Simulation summary

Q: What does r²SCAN give for wurtzite GaN with Sc on 41.7% of the cation sites (stress-free, one quasi-random Ga28Sc20N48 cell, lowest unconstrained path found for polarization reversal in 48 formula units) (remark: not checked against measurements)?
A: The energy barrier to polarisation reversal, ΔEb is 72.4 meV per formula unit.

Task: estimate the r²SCAN result for Hf0.5Zr0.5O2:Dy (Pca2₁, 6.25% cation-site substitution, 1.56% of O sites vacant for charge balance) (stress-free, one Hf15Zr15Dy2O63 SQS, homogeneous ferroelectric reversal along the tetragonal-mediated path) (remark: not checked against measurements).
Answer: energy barrier to polarisation reversal, ΔEb 48.3 meV per formula unit, E_reversed − E_initial (dopants fixed in place) 17.6 meV per formula unit and ferroelectric polarization Ps along c, half of the total reversal 2P_s 47.2 μC/cm²

Task: estimate the r²SCAN result for wurtzite AlN with Ca on 16.7% of the cation sites and Zr on 16.7% of the cation sites (stress-free, one quasi-random Al32Ca8Zr8N48 cell, uniform polarization reversal through the layered hexagonal structure) (remark: not checked against measurements).
Answer: energy barrier to polarisation reversal, ΔEb 175.7 meV per formula unit, E_reversed − E_initial (dopants fixed in place) -15.2 meV per formula unit and ferroelectric polarization Ps along c, half of the total reversal 2P_s 111.2 μC/cm²

Task: estimate the PBEsol result for polar orthorhombic (Pca21) ZrO2 with Y on 6.25% of the cation sites and Ta on 6.25% of the cation sites ((001) film at -2% biaxial strain, one quasi-random Zr28Y2Ta2O64 cell, uniform polarization reversal with the polar and spacer layers swapping roles) (remark: not checked against measurements).
Answer: energy barrier to polarisation reversal, ΔEb 37.7 meV per formula unit, E_reversed − E_initial (dopants fixed in place) -1.8 meV per formula unit and ferroelectric polarization Ps along c, half of the total reversal 2P_s 60.2 μC/cm²

Task: estimate the r2SCAN+rVV10 result for W-substituted orthorhombic Pca2_1 HfO2 (W on 12.5% of cation sites) compensated by vacancies on 6.25% of cation sites (mechanically free, single SQS configuration Hf26W4O64, uniform polarization flip, spacer layers turn polar and polar layers turn into spacers) (remark: not checked against measurements).
Answer: energy barrier to polarisation reversal, ΔEb 32.5 meV per formula unit, E_reversed − E_initial (dopants fixed in place) 4.7 meV per formula unit and ferroelectric polarization Ps along c, half of the total reversal 2P_s 43.1 μC/cm²

Q: What does LDA give for wurtzite-type Al0.75Sc0.25N doped with magnesium on 4.17% of the cation sites and oxygen on 4.17% of the anion sites (zero stress, one Al34Sc12Mg2N46O2 SQS supercell, best unconstrained minimum-energy path found for switching 48 f.u.) (remark: not checked against measurements)?
A: The energy barrier to polarisation reversal, ΔEb is 70.2 meV per formula unit.

Task: estimate the HSE06 on r2SCAN+rVV10 geometries result for orthorhombic Pca2₁ Hf0.5Zr0.5O2 ((001) layer, -3% biaxial strain, one quasi-random Hf16Zr16O64 structure, lowest polarization-inversion path found with no constraint on the path, 32 formula units) (remark: not checked against measurements; the path passes a structure below both polar states).
Answer: energy barrier to polarisation reversal, ΔEb 28.7 meV per formula unit

Q: What does r2SCAN+rVV10 give for La-substituted wurtzite Al0.75Sc0.25N (16.7% cation-site substitution) (uniform switching path through layered-hexagonal, (0001) film, ε_biax = -2%, one quasirandom Al28Sc12La8N48 cell) (remark: not checked against measurements)?
A: The energy barrier to polarisation reversal, ΔEb is 389.6 meV per formula unit, the E_reversed − E_initial (dopants fixed in place) is -7.4 meV per formula unit and the ferroelectric polarization Ps along c, half of the total reversal 2P_s is 114.8 μC/cm².